the Boltzmann equation for a metal (r²SCAN, scaled by Ziman's formula, with PBEsol's spin-orbit correction) predicts that ThAuAl2 in Cmcm (spin-orbit: if heavy) has a phonon-limited resistivity at 77 K from the Ziman formula (r2SCAN, including any spin-orbit correction) of 13.55 μΩ cm.
r²SCAN+rVV10 predicts that Mg4Al6O13 in I-43m has a compression modulus of 117 GPa.
G0W0 from r²SCAN (with r²SCAN's spin-orbit coupling added) gives zinc-blende GaN in F-43m a calculated minimum direct band gap (G0W0+SOC) of 3.32 eV and a calculated Eg,dir − Eg (G0W0+SOC) of 0.00 eV.
HSEsol predicts that wurtzite MgTe in P63mc (remark: without LO-TO splitting) has a highest phonon wavenumber at q = 0 (without LO–TO splitting) of 266 cm-1.